Calculated properties

When polar orthorhombic (Pca21) ZrO<sub>2</sub> with Ca on 3.12% of the cation sites and Nb on 6.25% of the cation sites (no applied stress, one SQS realization with cell contents Zr<sub>29</sub>Nb<sub>2</sub>CaO<sub>64</sub>) is calculated with r2SCAN+rVV10, the CN_eff(Nb) is 6.5, the mean bond distance of Nb to its bonded neighbours is 2.046 Å, the CN_eff(Zr) is 6.7, the mean bond distance of Zr to its bonded neighbours is 2.144 Å, the CN_eff(Ca) is 6.8 and the mean bond distance of Ca to its bonded neighbours is 2.302 Å. We ran r2SCAN+rVV10 on tetragonal P42/nmc HfO<sub>2</sub> co-doped with Nb on 12.5% of cation sites and N on 6.25% of anion sites (no applied stress, one SQS realization with cell contents Hf<sub>28</sub>Nb<sub>4</sub>O<sub>60</sub>N<sub>4</sub>) and found that its CN_eff(Nb) is 4.6, its mean bond distance of Nb to its bonded neighbours is 1.963 Å, its CN_eff(Hf) is 6.6, its mean bond distance of Hf to its bonded neighbours is 2.136 Å, its CN_eff(O) is 3.2 and its mean bond distance of O to its bonded neighbours is 2.120 Å. When monoclinic (P21/c) ZrO2 with Nb on 12.5% of the cation sites and compensating vacancies on 3.12% of the cation sites (stress-free, one quasi-random Zr27Nb4O64 cell) is calculated with r2SCAN+rVV10, the CN_eff(Nb) is 5.6, the mean bond distance of Nb to its bonded neighbours is 2.003 Å, the CN_eff(Zr) is 6.7, the mean bond distance of Zr to its bonded neighbours is 2.138 Å, the CN_eff(O) is 3.3 and the mean bond distance of O to its bonded neighbours is 2.119 Å. We ran r2SCAN+rVV10 on tetragonal (P42/nmc) HfO2 with Nb on 3.12% of the cation sites and N on 1.56% of the anion sites (stress-free, one quasi-random Hf31NbO63N cell) and found that its CN_eff(Nb) is 4.4, its mean bond distance of Nb to its bonded neighbours is 1.951 Å, its CN_eff(Hf) is 6.6, its mean bond distance of Hf to its bonded neighbours is 2.139 Å, its CN_eff(O) is 3.3 and its mean bond distance of O to its bonded neighbours is 2.135 Å. We ran r2SCAN+rVV10 on monoclinic (P21/c) ZrO<sub>2</sub> with Nb on 6.25% of cation sites and N on 3.12% of anion sites (no applied stress, one SQS realization with cell contents Zr<sub>30</sub>Nb<sub>2</sub>O<sub>62</sub>N<sub>2</sub>) and found that its CN_eff(Nb) is 6.2, its mean bond distance of Nb to its bonded neighbours is 2.056 Å, its CN_eff(Zr) is 6.7, its mean bond distance of Zr to its bonded neighbours is 2.142 Å, its CN_eff(O) is 3.4 and its mean bond distance of O to its bonded neighbours is 2.138 Å. When antipolar orthorhombic Hf<sub>0.5</sub>Zr<sub>0.5</sub>O<sub>2</sub> (Pbca) with 12.5% of the cations replaced by Nb and 6.25% of the anions by N (no applied stress, one SQS realization with cell contents Hf<sub>14</sub>Zr<sub>14</sub>Nb<sub>4</sub>O<sub>60</sub>N<sub>4</sub>) is calculated with r2SCAN+rVV10, the CN_eff(Nb) is 6.7, the mean bond distance of Nb to its bonded neighbours is 2.076 Å, the CN_eff(Hf) is 6.8, the mean bond distance of Hf to its bonded neighbours is 2.135 Å, the CN_eff(Zr) is 6.8 and the mean bond distance of Zr to its bonded neighbours is 2.150 Å. When perovskite AgNbO3 (stress-free, space group P21/c) is calculated with r2SCAN+rVV10 (remark: not checked against measurements), the CN_eff(Nb) is 5.5, the greatest distance of any Nb atom from its ideal site is 0.20 Å and the greatest distance of any O atom from its ideal site is 0.38 Å. When perovskite KNbO3 ((001) film at +1% biaxial strain, space group Amm2) is calculated with r2SCAN+rVV10 (remark: not checked against measurements), the CN_eff(Nb) is 5.3, the greatest distance of any Nb atom from its ideal site is 0.20 Å and the greatest distance of any O atom from its ideal site is 0.02 Å.